Simulation summary

Sc3MgAl [No. 63] by DFT-r2SCAN -> elongation of the equilibrium shape 1, flatness of the equilibrium shape 1.01, share of the equilibrium shape on its main form of face 37 %, mean surface energy of the equilibrium shape 1.31 J/m², formation energy of a 5 nm particle -0.005 eV per atom, sphericity of the equilibrium shape 0.95
Mn3Co4Si [No. 139] by DFT-r2SCAN -> elongation of the equilibrium shape 1, flatness of the equilibrium shape 1.02, mean surface energy of the equilibrium shape 2.453 J/m², formation energy of a 5 nm particle -0.089 eV per atom, sphericity of the equilibrium shape 0.97